Compound  Case  Theory  Remark  Reaction energy (each species adsorbed separately) [eV]
CH<sub>2</sub>CHCC* → CHCHCC* + H* on Mo(110)  -  rev-vdW-DF2  not checked against measurements  -0.33
reaction cyclo[C(CH2CH3)CH2CH2CHCH]* → EtCpH* + H* on Ru(10-11)  EtCpH: 1-ethylcyclopentadiene  optB88-vdW//rev-vdW-DF2  not checked against measurements  -0.49